Computed values

## orthorhombic ordered AlP₀.₅Sb₀.₅ (space group No. 26)
HSE results
theoretical largest energy gap near the Fermi level: 1.436 eV
theoretical energy gap between occupied and unoccupied states: 1.436 eV